Relaxed structures from a DFT study of these cases:
- solid Mo(C13H28N3)(NtBu)2Cl (C13H28N3 has SMILES CC(C)N=C([N-]C(C)C)N(C(C)C)C(C)C); molecular crystal, hypothetical packing copied from the W analogue
- gaseous Mo(C13H28N3)(NtBu)2Cl (C13H28N3 has SMILES CC(C)N=C([N-]C(C)C)N(C(C)C)C(C)C); hypothetical packing copied from the W analogue

They can include metastable forms, forms that only their symmetry keeps from distorting, and reference structures, such as a clean host or a free molecule. Many lattices were held, and may come from another functional.

The crystal (MoC21H46N5Cl), relaxed in rev-vdW-DF2 with the lattice free:
{"group": "P-1", "cell": {"a": 8.891, "b": 10.25, "c": 15.192, "alpha": 80.0, "beta": 80.14, "gamma": 83.98}, "sites": [["C", "2i", 0.0319, 0.7127, 0.009], ["C", "2i", 0.0564, 0.5896, 0.3595], ["C", "2i", 0.0767, 0.1786, 0.456], ["C", "2i", 0.1471, 0.8788, 0.8377], ["C", "2i", 0.1613, 0.0045, 0.877], ["C", "2i", 0.1874, 0.9074, 0.7347], ["C", "2i", 0.2044, 0.7187, 0.9782], ["C", "2i", 0.2249, 0.6157, 0.3229], ["C", "2i", 0.2327, 0.7321, 0.2438], ["C", "2i", 0.2524, 0.1585, 0.446], ["C", "2i", 0.2824, 0.581, 0.0054], ["C", "2i", 0.2995, 0.5814, 0.7397], ["C", "2i", 0.303, 0.009, 0.4585], ["C", "2i", 0.3045, 0.6461, 0.3984], ["C", "2i", 0.3126, 0.2272, 0.5138], ["C", "2i", 0.3159, 0.5988, 0.6366], ["C", "2i", 0.3165, 0.4342, 0.781], ["C", "2i", 0.373, 0.0386, 0.1451], ["C", "2i", 0.3849, 0.7262, 0.8353], ["C", "2i", 0.3924, 0.2148, 0.0056], ["C", "2i", 0.4656, 0.1503, 0.0884], ["Cl", "2i", 0.1247, 0.3323, 0.1952], ["H", "2i", 0.0046, 0.5553, 0.3076], ["H", "2i", 0.0083, 0.3187, 0.6223], ["H", "2i", 0.0103, 0.6721, 0.0817], ["H", "2i", 0.0132, 0.3537, 0.0283], ["H", "2i", 0.0249, 0.1317, 0.5239], ["H", "2i", 0.0264, 0.8548, 0.8535], ["H", "2i", 0.0325, 0.1898, 0.001], ["H", "2i", 0.0354, 0.1332, 0.4049], ["H", "2i", 0.0386, 0.2851, 0.4464], ["H", "2i", 0.0484, 0.5123, 0.42], ["H", "2i", 0.0742, 0.0827, 0.855], ["H", "2i", 0.1184, 0.9979, 0.71], ["H", "2i", 0.1428, 0.9871, 0.9515], ["H", "2i", 0.1605, 0.8262, 0.7029], ["H", "2i", 0.1712, 0.7119, 0.1911], ["H", "2i", 0.1801, 0.8249, 0.2673], ["H", "2i", 0.1845, 0.6221, 0.7671], ["H", "2i", 0.2283, 0.5464, 0.6166], ["H", "2i", 0.23, 0.5061, 0.979], ["H", "2i", 0.2334, 0.3783, 0.7593], ["H", "2i", 0.2414, 0.7304, 0.4282], ["H", "2i", 0.2459, 0.7898, 0.0146], ["H", "2i", 0.2568, 0.9617, 0.4102], ["H", "2i", 0.2573, 0.0782, 0.1717], ["H", "2i", 0.2616, 0.9603, 0.5278], ["H", "2i", 0.2653, 0.555, 0.0796], ["H", "2i", 0.2699, 0.1824, 0.584], ["H", "2i", 0.2745, 0.3338, 0.5046], ["H", "2i", 0.2748, 0.0433, 0.8528], ["H", "2i", 0.2798, 0.2645, 0.0274], ["H", "2i", 0.296, 0.4215, 0.8553], ["H", "2i", 0.3027, 0.7044, 0.6066], ["H", "2i", 0.3076, 0.5594, 0.4524], ["H", "2i", 0.3094, 0.9255, 0.7127], ["H", "2i", 0.3523, 0.7472, 0.2132], ["H", "2i", 0.3625, 0.9627, 0.1036], ["H", "2i", 0.3766, 0.139, 0.9652], ["H", "2i", 0.4061, 0.5747, 0.9804], ["H", "2i", 0.419, 0.894, 0.9353], ["H", "2i", 0.4228, 0.6717, 0.3722], ["H", "2i", 0.4286, 0.9938, 0.4453], ["H", "2i", 0.4289, 0.9902, 0.2031], ["H", "2i", 0.4297, 0.5579, 0.6077], ["H", "2i", 0.4327, 0.3908, 0.7592], ["H", "2i", 0.4386, 0.2175, 0.5036], ["H", "2i", 0.4643, 0.289, 0.9616], ["Mo", "2i", 0.3503, 0.3386, 0.2608], ["N", "2i", 0.2377, 0.7606, 0.8787], ["N", "2i", 0.2985, 0.4965, 0.2912], ["N", "2i", 0.3157, 0.2142, 0.3548], ["N", "2i", 0.4109, 0.657, 0.7657], ["N", "2i", 0.4819, 0.2496, 0.1438]]}

A free molecule (21 C, 1 Cl, 46 H, 1 Mo and 5 N atoms), relaxed in rev-vdW-DF2:
74
pbc="F F F"
H -1.878 1.448 2.523
H -1.581 3.17 2.15
H -1.975 2.667 3.814
H -0.012 3.977 4.483
H 0.574 4.3 2.829
H 1.643 3.528 4.033
H 2.642 1.802 -0.069
H 2.604 0.161 0.628
H 4.002 1.225 0.918
H 2.395 1.32 4.251
H 3.943 1.257 3.385
H 2.772 -0.069 3.196
H 0.863 2.878 -2.691
H 0.147 1.244 -2.77
H 1.74 1.474 -2.017
H -1.249 3.733 -1.566
H -1.822 2.985 -0.048
H -1.973 2.099 -1.584
H -1.84 -2.147 3.107
H -1.821 -0.552 3.904
H -0.958 -1.926 4.647
H 1.836 -2.047 2.105
H 0.376 -3.068 2.069
H 1.221 -2.777 3.619
H -1.463 -0.332 -4.416
H -2.171 1.16 -3.736
H -3.152 0.112 -4.794
H -2.298 -2.604 -3.655
H -4.011 -2.161 -3.917
H -3.46 -2.729 -2.308
H -3.938 1 -1.881
H -4.484 -0.604 -1.323
H -4.95 -0.014 -2.947
H 0.278 -4.263 -2.091
H 1.657 -4.294 -0.963
H 1.938 -4.518 -2.717
H 3.095 -0.971 -2.015
H 3.31 -2.362 -0.915
H 3.62 -2.551 -2.668
H -0.022 -2.289 -3.675
H 1.634 -2.515 -4.311
H 1.136 -0.931 -3.645
H 0.149 1.523 4.079
H 2.567 2.821 2.167
H 0.657 2.849 -0.19
H 0.632 -0.375 3.515
Cl -1.923 -2.888 0.427
N -1.847 -0.726 -1.779
N 0.724 -1.823 -1.101
N 0.793 1.73 2.04
N -0.049 0.905 -0.066
N -0.296 -0.442 1.645
C -1.433 2.379 2.902
C 0.61 3.583 3.665
C 2.907 1.205 0.812
C 2.87 1.022 3.305
C 0.746 1.926 -2.149
C -1.331 2.785 -1.011
C -1.222 -1.45 3.689
C 0.925 -2.32 2.661
C -2.381 0.115 -4.007
C -3.181 -2.138 -3.193
C -4.142 -0.033 -2.199
C 1.335 -3.982 -1.967
C 2.976 -2.061 -1.92
C 1.034 -2.021 -3.53
C 0.055 2.226 3.223
C 2.28 1.757 2.09
C 0.052 2.157 -0.805
C 0.047 -1.088 2.91
C -2.877 -0.682 -2.789
C 1.505 -2.462 -2.137
C 0.17 0.741 1.251
Mo -0.72 -1.048 -0.478
